First-principles data

[HSE06] In₃Ga₃AlSb₇ (Cm), Sn replacing In (Sn_In) (site 2 of 3), site fraction 1/9: calculated widest band gap in the vicinity of the Fermi level = 0.450 eV, calculated HOMO-LUMO energy gap ΔE_HL = 0.000 eV
[HISS] MgVO₃ (Cmcm) (remark: doubtful): calculated widest band gap in the vicinity of the Fermi level = 5.391 eV
[B3LYP] CaFeO₂Cl (C2/m) (remark: not the ground state): calculated widest band gap in the vicinity of the Fermi level = 2.726 eV, calculated HOMO-LUMO energy gap ΔE_HL = 2.726 eV, max. atomic spin moment m_s = 4.109 μ_B
[HSE06] Cs₂ThH₂S₄ (P1̄): calculated widest band gap in the vicinity of the Fermi level = 3.620 eV, calculated HOMO-LUMO energy gap ΔE_HL = 3.620 eV